DFT results

Mo(110)-(2×1) with 0.5 ML of O in threefold hollow sites, C atom (bonded to 3 H and S) of intact adsorbed MeSH, coverage 0.89 × 10¹⁴ cm⁻² by PBEsol ΔSCF on r²SCAN+rVV10 geometries (remark: not checked against measurements; at best metastable, as a reacted form is lower) => core-level C 1s binding-energy shift (relative to C bonded to 3 H and S in gaseous MeSH, after adding the adsorbate-free surface's work function) -1.30 eV
clean amorphous Al2O3, C atom (bonded to 3 H and Al; one of 2 alike) of intact adsorbed AlMe2Cl, coverage 0.90 × 10¹⁴ cm⁻² by r²SCAN ΔSCF on r²SCAN+rVV10 geometries (remark: not checked against measurements; one small patch, and a learned potential made the glass; at best metastable, as a reacted form is lower) => C 1s core-electron binding energy shift (ΔCEBE) relative to C attached to 3 H and Al in an isolated (CH3)2AlCl molecule -1.05 eV, initial-state part of the C 1s shift (relative to C bonded to 3 H and Al in gaseous AlMe2Cl) -0.36 eV, final-state (screening) part of the C 1s shift (relative to C bonded to 3 H and Al in gaseous AlMe2Cl) -0.69 eV
bare monoclinic HfO2(-111), C atom (in C5H7O2; bonded to O and 2 C; one of 2 alike) of reacted acetylacetone (enol) (split into C5H7O2 (on Hf) and H (on O)), coverage 0.76 per nm² by HSE06 ΔSCF on r²SCAN+rVV10 geometries (remark: not checked against measurements; other products may be lower; less sure, as electrons probably drifted into a level that the hole pulls down) => C 1s photoelectron peak shift on the binding-energy scale, measured from C bonded to O and 2 C in Hacac vapour with heavy neighbours 1.31, 1.38 and 1.49 Å away -0.49 eV
clean C54-TiSi2(001) slab, C atom (bonded to H and 2 C, and to Ti of the surface; one of 2 alike) of intact adsorbed thiophene, coverage 0.64 × 10¹⁴ cm⁻² by PBEsol ΔSCF on r²SCAN+rVV10 geometries (remark: not checked against measurements; the thin slab distorts; the surface is metastable, as it has a lower form) => core-level C 1s binding-energy shift (relative to C bonded to H and 2 C in gaseous thiophene, after adding the adsorbate-free surface's work function) -2.29 eV
clean (111) surface of copper, C atom (bonded to H, C and S; one of 2 alike) of intact adsorbed thiophene, coverage 1.14 × 10¹⁴ cm⁻² by RPBE ΔSCF on r²SCAN+rVV10 geometries (remark: not checked against measurements) => core-level C 1s binding-energy shift (relative to C bonded to H, C and S in gaseous thiophene, after adding the adsorbate-free surface's work function) -1.29 eV
OH- and NH-covered beta-phase Si3N4(0001) (6.0 and 6.0 per nm², respectively), C atom (in C8H25HfN4; bonded to 3 H and N; C-N 1.44 Å; one of 6 alike) of reacted Hf(NMe2)4 (turned into C8H25HfN4 (with H from the slab, on O)), coverage 0.67 × 10¹⁴ cm⁻² by HSE06 ΔSCF on r²SCAN+rVV10 geometries (remark: not checked against measurements; the surface is metastable, as it has a lower form; other products may be lower) => C 1s core-electron binding energy shift (ΔCEBE) relative to C coordinated by 3 H and one N in the free TDMAH molecule -0.29 eV
H/Si(100)-(2×1) (1 ML, one H per dimer atom), C atom (in C5H13O2Si; bonded to 2 H and 2 C) of the adsorbed product of the step Si-H* + Si(nPr)(OMe)3 → Si-Si(nPr)(OMe)2* + MeOH, coverage 0.85 × 10¹⁴ cm⁻² by HSE06 ΔSCF on r²SCAN+rVV10 geometries (remark: not checked against measurements; the product may have lower forms) => core-level C 1s binding-energy shift (relative to C bonded to 2 H and 2 C in gaseous Si(nPr)(OMe)3) -1.05 eV
pristine NiSi(010) in the Pnma setting with b as the smallest lattice parameter, C atom (in C3H9Si; bonded to 3 H and Si; one of 3 alike) of reacted SiMe3F (split into C3H9Si (on Si) and F (on Si)), coverage 0.89 × 10¹⁴ cm⁻² by RPBE ΔSCF on r²SCAN+rVV10 geometries (remark: not checked against measurements; the thin slab distorts; the surface is metastable, as it has a lower form; other products may be lower) => core-level C 1s binding-energy shift (relative to C bonded to 3 H and Si in gaseous SiMe3F, after adding the adsorbate-free surface's work function) -1.87 eV
OH-terminated amorphous SiO2 (4.1 OH nm⁻²), C atom (in C4H11O2Si; bonded to 3 H and C) of the adsorbed product of the step O-Si(nPr)(OMe)2* + H2O → O-Si(nPr)(OH)(OMe)* + MeOH (earlier: Si(nPr)(OMe)3 binds at O-H and loses OMe as MeOH), coverage 0.69 × 10¹⁴ cm⁻² by HSE06 ΔSCF on r²SCAN+rVV10 geometries (remark: not checked against measurements; one small patch, and a learned potential made the glass; the surface is metastable, as it has a lower form; the product may have lower forms) => core-level C 1s binding-energy shift (relative to C bonded to 3 H and C in gaseous Si(nPr)(OMe)3) -0.64 eV
uncovered (111) face of Y2O3 in its bixbyite form, C atom (in C2H3O2; bonded to 2 O and C) of reacted acetic acid (split into C2H3O2 (on Y) and H (on O)), coverage 0.52 × 10¹⁴ cm⁻² by r²SCAN ΔSCF on r²SCAN+rVV10 geometries (remark: not checked against measurements; other products may be lower; less sure, as electrons probably drifted into a level that the hole pulls down) => C 1s core-level shift with respect to C bound to 2 O and another C in gaseous AcOH -1.68 eV, final-state contribution to the C 1s core-level shift relative to C bonded to 2 O and C in gas-phase AcOH -1.86 eV
O(2×2)/Ru(0001) surface with hcp-site O at 1/4 ML coverage, C atom (bonded to 3 F and C) of intact adsorbed CF3COOH, coverage 0.99 × 10¹⁴ cm⁻² by PBEsol ΔSCF on r²SCAN+rVV10 geometries (remark: not checked against measurements) => C 1s XPS chemical shift vs. C bonded to 3 F and C in CF3COOH vapor with the adsorbate-free substrate's work function added -1.74 eV
4H-SiC, S_Si center, 4H polytype, charge -2, on the Si site with 4 C at 1.88 to 1.89 Å, atom: C with 3 Si at 1.78 Å, 2.7 Å from the defect by HSE06 ΔSCF on r²SCAN geometries (remark: such values missed their lab check) => C 1s XPS chemical shift vs. the equivalent site in the defect-free crystal -2.64 eV, C 1s binding energy minus its site-averaged value in the defect-free lattice -2.67 eV
Ir(111)-(2×2)-O (θ = 1/4, fcc sites), C atom (in CH; bonded to H, and to O and Ir of the surface) of reacted CH2 (split into CH (on Ir and O) and H (on Ir)), coverage 0.98 × 10¹⁴ cm⁻² by r²SCAN ΔSCF on r²SCAN+rVV10 geometries (remark: not checked against measurements; other products may be lower) => carbon 1s core-electron binding energy shift (ΔCEBE) from C bonded to 4 H in gaseous CH4, after addition of the work function of the surface without adsorbate 0.07 eV, initial-state C 1s binding energy shift (vs. C bound to 4 H in gaseous CH4, work function of the adsorbate-free surface added) 4.62 eV, screening contribution to the C 1s binding energy shift with respect to C bound to 4 H in gaseous CH4, with the work function of the adsorbate-free surface added -4.55 eV
nitrided SiO2/4H-SiC (polar faces), C atom (bonded to 1 C at 1.69 Å and 3 Si at 1.91 to 1.96 Å; bonded to the added C; 6.3 Å into the 4H-SiC from the interface at the Si face (0001) of 4H-SiC) at C on Si's site (charge 0; 5.8 Å into the 4H-SiC from the interface at the Si face (0001) of 4H-SiC) in a stack by r²SCAN ΔSCF on HSE06 geometries (remark: atoms' shifts narrowly missed their lab check; one small model of the interface) => C 1s core-level shift relative to the mean binding energy inside defect-free 4H-SiC 0.63 eV
bare NiAl(110) surface, C atom (bonded to 3 H and C) of intact adsorbed BuSH, coverage 1.08 × 10¹⁴ cm⁻² by r²SCAN ΔSCF on r²SCAN+rVV10 geometries (remark: not checked against measurements; the hole is probably overscreened in this small cell) => core-level C 1s binding-energy shift (relative to C bonded to 3 H and C in gaseous BuSH, after adding the adsorbate-free surface's work function) -0.86 eV, final-state (screening) part of the C 1s shift (relative to C bonded to 3 H and C in gaseous BuSH, after adding the adsorbate-free surface's work function) -1.53 eV
bare amorphous InGaZnO4, C atom (bonded to 2 C and 2 Co) of intact adsorbed dicobalt hexacarbonyl tert-butylacetylene, coverage 0.86 per nm² by HSE06 ΔSCF on r²SCAN+rVV10 geometries (remark: not checked against measurements; one small patch, and a learned potential made the glass) => core-level C 1s binding-energy shift (relative to C bonded to 2 C and 2 Co in gaseous CCTBA) -0.01 eV